Calculated properties

[r2SCAN] a regular Si-N bond near the interface of nitrided SiO2 on the polar faces of 4H-SiC, 1.6 Å into the amorphous SiO2 from interface 1, the Si face, (0001), of 4H-SiC against nitrided SiO2, total charge 0, reaction: Si-N + HF → Si-F + H-N (remark: one path at one site in one model; may include a change elsewhere in the stack; not checked against measurements): ΔEIS vs. neutral site + HF(g) = -0.38 eV, transition-state energy, ETS, with the bare neutral site and HF in the gas phase as the energy zero = 0.83 eV, final-state energy, EFS, with the bare neutral site and HF in the gas phase as the energy zero = -0.48 eV
[r2SCAN] O vacancy near the SiO₂/strained-Si₀.₇₅Ge₀.₂₅(001) interface, strain set by Si, 2.0 Å into the amorphous SiO2 from interface 1, total charge 0, reaction: Si-Si + HF → Si-F + H-Si (remark: one path at one site in one model; may include a change elsewhere in the stack; not checked against measurements): ΔEIS vs. neutral site + HF(g) = -0.21 eV, transition-state energy, ETS, with the bare neutral site and HF in the gas phase as the energy zero = 0.84 eV, final-state energy, EFS, with the bare neutral site and HF in the gas phase as the energy zero = -1.70 eV